Computed values

Ru(0001) (clean surface), reaction C3H7O* + H2O → iPrOH + OH* at a full inhibitor layer of isopropanol (bound by iPrOH → C3H7O* + ½ H2; 3.8 per nm²), 1.57 nm² supercell, gas pressure 10 Pa
functional: transition-state theory on optB88-vdW//r2SCAN+rVV10
remark: r2SCAN+rVV10 missed its lab check on layers' densities and losses; a lower path may exist; a structure isn't fully relaxed
log10 of the backward rate constant (s⁻¹) at 250 °C: 10.5
log10 of the reactive sticking coefficient at 250 °C: -5.2

hydroxylated monoclinic ZrO2(-111) with 4.5 bridging OH nm⁻², reaction Ru(acac)2(CO)2 → RuC12H14O6* (in which its C bonds to the surface's O; Ru(acac)2(CO)2 = bis(acetylacetonato)dicarbonylruthenium), 1.33 nm² supercell, gas pressure 10 Pa
functional: transition-state theory on optB88-vdW//r2SCAN+rVV10
remark: r2SCAN+rVV10 missed its lab check on sticking probabilities; crowded by its periodic images; includes a rearrangement of the surface; the adsorbed molecule has a nearly broken bond; the saddle may be that of another motion; with estimated vibrations
log10 of the forward rate constant from the adsorbed state (s⁻¹) at 250 °C: -13.4

β-Si3N4(0001) with 6.0 OH and 6.0 NH per nm², carrying the product of O-H* + Mo(NtBu)2(NMe2)2 → O-Mo(NtBu)2(NMe2)* + HNMe2, reaction Mo(NtBu)2(NMe2)* + H2 → MoH(NtBu)2* + HNMe2, 1.50 nm² supercell, gas pressure 10 Pa
functional: transition-state theory on optB88-vdW//r2SCAN+rVV10
remark: not checked against measurements; the adsorbed and transition states count from slightly different forms of the surface; the precursor's own reaction is doubtful; the reference surface relaxed to a lower form; the slab has a lower form
log10 of the net turnover frequency in s⁻¹ at 150 °C, neglecting competing reactions: -15.2
log10 of the net turnover frequency in s⁻¹ at 250 °C, neglecting competing reactions: -11.8
log10 of the net turnover frequency in s⁻¹ at 350 °C, neglecting competing reactions: -9.4
log10 of the net turnover frequency in s⁻¹ at 450 °C, neglecting competing reactions: -7.8

bare TiN(100) surface, reaction Mo(CO)6 → Mo(CO)5* + CO* at a full inhibitor layer of pivalic acid (bound by tBuCOOH → C5H9O2* + ½ H2; 3.9 per nm²), 1.78 nm² supercell, gas pressure 10 Pa
functional: transition-state theory on optB88-vdW//r2SCAN+rVV10
remark: not checked against measurements; from a constrained structure, not a true saddle; its electronic state is in doubt; the final products' energy is unknown; the reference layer relaxed to a lower form; with estimated vibrations
log10 of the net turnover frequency in s⁻¹ at 150 °C, neglecting competing reactions: -67.2
log10 of the net turnover frequency in s⁻¹ at 250 °C, neglecting competing reactions: -54.7
log10 of the net turnover frequency in s⁻¹ at 350 °C, neglecting competing reactions: -46.2

pristine C54-TiSi2(001), reaction C4H12NSi* → CH3* + C3H9NSi* at a full inhibitor layer of bis(dimethylamino)dimethylsilane (bound by SiMe2(NMe2)2 → SiC4H12N* + C2H6N*; 1.3 per nm²), 1.57 nm² supercell
functional: transition-state theory on optB88-vdW//r2SCAN+rVV10
remark: r2SCAN+rVV10 missed its lab check on layers' densities and losses; faster ways of decomposing weren't searched; the product can fall back, so it assumes a further step that takes 1 s; the products may lie far above their lowest places; the slab has a lower form; with estimated vibrations
log10 of the net turnover frequency in s⁻¹ at 150 °C, neglecting competing reactions: -5.8
log10 of the net turnover frequency in s⁻¹ at 250 °C, neglecting competing reactions: -4.8
log10 of the net turnover frequency in s⁻¹ at 350 °C, neglecting competing reactions: -4.1
log10 of the net turnover frequency in s⁻¹ at 450 °C, neglecting competing reactions: -3.7

bare W(110), reaction [C4H7O]* + Mo(cht)(CO)3 → [C4H7O]Mo(cht)(CO)2* + CO (Mo(cht)(CO)3 = tricarbonyl(cycloheptatriene)molybdenum) at a full inhibitor layer of butanal (bound by butanal → C4H7O* + ½ H2; 4.0 per nm²), 1.48 nm² cell
functional: r2SCAN+rVV10
remark: not checked against measurements
ΔEr for forming the adsorbed products from the non-interacting reactants: 1.10 eV

bare Pt(111), reaction C4H7O* → C4H6O + H* at a full inhibitor layer of butanal (bound by butanal → C4H7O* + ½ H2; 5.4 per nm²), 1.67 nm² cell
functional: RPBE//r2SCAN+rVV10
remark: r2SCAN+rVV10 missed its lab check on layers' densities and losses; the reference surface relaxed to a lower form
activation energy Ea: 1.49 eV
ΔE_rxn (adsorbed products): 0.89 eV

amorphous SiO2 surface with an OH density of 4.1 nm⁻² and chemisorbed O-Co(C5H5)* formed when cobaltocene reacts at O-H* and releases CpH, reaction Co(C5H5)* + H2 → CoH* + CpH, 1.45 nm² supercell, gas pressure 10 Pa
functional: transition-state theory on rev-vdW-DF2//r2SCAN+rVV10
remark: not checked against measurements; one patch of a glass that a learned potential made; the precursor's own reaction is doubtful; the slab has a lower form
kB T² d ln k_des/dT for the gaseous product at 250 °C: 2.32 eV
250 °C desorption rate constant of the gaseous product, as log10(k/s⁻¹): -3.8

amorphous HfO2 with 6.7 OH per nm², HfCl4 adsorbed on a full inhibitor layer of butylamine (bound by BuNH2 + OH* → C4H10N* + H2O; 4.2 per nm²), 1.19 nm² cell
functional: transition-state theory on rev-vdW-DF2//r2SCAN+rVV10
remark: not checked against measurements; it binds more strongly between the inhibitors; one patch of a glass that a learned potential made; rates may be too high at low temperature; with estimated vibrations
log10 of the molecular desorption rate constant in s⁻¹ at 150 °C: 12.7

Mo native oxide, modeled as a-MoO3 with 4.1 OH/nm², reaction [C6H5N]H* + Ru(EtCp)2 → [C6H5N]Ru(EtCp)* + EtCpH (Ru(EtCp)2 = bis(ethylcyclopentadienyl)ruthenium) at a full inhibitor layer of aniline (bound by aniline + OH* → C6H6N* + H2O; 2.7 per nm²), less one molecule per cell,, 1.46 nm² supercell
functional: HSE06-D3(BJ)//r2SCAN+rVV10
remark: not checked against measurements; one patch of a glass that a learned potential made; other bonds change too
overall reaction energy, separated reactants to separated products: -0.11 eV

Cu(100) (clean surface), MoCl5 adsorbed on a full inhibitor layer of butanethiol (bound by BuSH → C4H9S* + ½ H2; 5.9 per nm²), less one molecule per cell,, 1.01 nm² supercell, gas pressure 10 Pa
functional: transition-state theory on optB88-vdW//r2SCAN+rVV10
remark: not checked against measurements; it binds more strongly between the inhibitors; the adsorbed precursor is ionized, so this holds only at about one per cell; the reference layer relaxed to a lower form; with estimated vibrations
log10 θeq of the intact molecule at 400 °C, neglecting reactions: -0.5

(2×1)-O/Mo(110) with 1/2 ML of O at 3-fold sites, reaction Ru(EtCp)2 → C14H17Ru* + H* (by C-H scission, on the surface's metal atoms; Ru(EtCp)2 = bis(ethylcyclopentadienyl)ruthenium) at a full inhibitor layer of (dimethylamino)trimethylsilane (bound by SiMe3(NMe2) → SiC3H9* + C2H6N*; 1.1 per nm²), 1.82 nm² supercell
functional: r2SCAN+rVV10
remark: not checked against measurements; an unconfirmed saddle; the inhibitors move aside, over an unknown barrier
apparent barrier (transition state vs. separated reactants): 0.36 eV
activation barrier from the adsorbed state: 1.29 eV
transition-state destabilization by the inhibitor (positive if raised), inhibited minus uninhibited surface at their respective best sites: 0.79 eV